ωB97M-V/SMD//B3LYP-D4 gives the second transition state in the aqueous cleavage of the Sn-O bond of Sn(CH3)(OH)2-OSn(OH)2CH3 (a cluster model of a tin-oxo resist) by HF2⁻ (3 further explicit waters, etchant at 1 mol/L, a path on which the metal first binds the new group; at this point: Sn-F forms) a Wiberg bond order (WBO) of the tin–oxygen bond to the leaving group of 0.30, an IAO charge on the leaving O of -0.87 e and a Wiberg bond order (WBO) of the forming tin–fluorine bond of 0.10.